Computed values

GaAlSc<sub>2</sub>N<sub>4</sub> in Pm, superlattice with 2/2 periodicity by r2SCANh -> strong-absorption onset (α = 10 μm⁻¹) 4.758 eV, reflectance R at λ = 589 nm 17.95 %, index of refraction at 589 nm 2.470, k at 589 nm 0.000, index of refraction at 193 nm 3.220, k at 193 nm 1.776
Ge4SeSTe2 in Pm, No. 6, 1:1 superlattice by HSE06 -> strong-absorption onset (α = 10 μm⁻¹) 1.176 eV, reflectance R at λ = 589 nm 42.40 %, index of refraction at 589 nm 4.355, k at 589 nm 1.253, index of refraction at 193 nm 1.104, k at 193 nm 2.440
Hg<sub>2</sub>CuBS<sub>4</sub> in I-4 by PBEsol -> strong-absorption onset (α = 10 μm⁻¹) 1.661 eV, reflectance R at λ = 589 nm 37.61 %, index of refraction at 589 nm 3.679, k at 589 nm 1.302, index of refraction at 193 nm 1.929, k at 193 nm 1.787
SrSiO3 in Pm-3m by LC-ωPBE -> strong-absorption onset (α = 10 μm⁻¹) 11.91 eV, reflectance R at λ = 589 nm 6.076 %, index of refraction at 589 nm 1.654, k at 589 nm 0.000, index of refraction at 193 nm 1.709, k at 193 nm 0.000; vs experiment: SrSiO3 (monoclinic): refractive index = 1.637 (at 589 nm, larger of two listed indices)
chalcopyrite copper aluminum disulfide in I-42d by r2SCANh -> strong-absorption onset (α = 10 μm⁻¹) 4.053 eV, reflectance R at λ = 589 nm 18.19 %, index of refraction at 589 nm 2.488, k at 589 nm 0.000, index of refraction at 193 nm 2.334, k at 193 nm 1.014; vs experiment: refractive index = 2.4 (chalcopyrite)
ordered Rb<sub>0.5</sub>K<sub>0.5</sub>O in Aem2, superlattice with 1/1 periodicity by rSCAN -> strong-absorption onset (α = 10 μm⁻¹) 3.640 eV, reflectance R at λ = 589 nm 6.595 %, index of refraction at 589 nm 1.691, k at 589 nm 0.000, index of refraction at 193 nm 1.843, k at 193 nm 0.246
V<sub>2</sub>BiInO<sub>8</sub> in I-4, superlattice with 1/1 periodicity by sX-LDA -> strong-absorption onset (α = 10 μm⁻¹) 3.488 eV, reflectance R at λ = 589 nm 18.54 %, index of refraction at 589 nm 2.512, k at 589 nm 0.000, index of refraction at 193 nm 2.522, k at 193 nm 1.076
CdZnC<sub>2</sub>N<sub>4</sub> in P-3m1, superlattice with 3/3 periodicity by HSE03 -> strong-absorption onset (α = 10 μm⁻¹) 4.983 eV, reflectance R at λ = 589 nm 12.89 %, index of refraction at 589 nm 2.121, k at 589 nm 0.000, index of refraction at 193 nm 2.087, k at 193 nm 1.042